Task: estimate the DFT (PBEsol) result for the monoclinic Al₂GaInN₄ (010) surface (space group Cm) (6.4 Å slab).
Answer: avg. NN distance r_NN 1.874 Å, height difference between the highest and lowest nuclei in the film 5.169 Å and minimum interatomic distance 1.802 Å